Calculations on the reaction SiH2Cl2(g) → SiH2Cl* + Cl* (dissociative adsorption; the two halves go to facing atoms of two dimer rows) at whichever two nearby dimer atoms give the lowest path (bare Ge and bare Ge) on adsorbate-free Si(001)-(2×1) surface whose three outermost layers are germanium (lateral cell area of 2.36 nm²) with r2SCAN+rVV10 yield a d(Si-Ge) of the new bond, product of 2.37 angstrom and a d(Cl-Ge) of the new bond, product of 2.24 angstrom.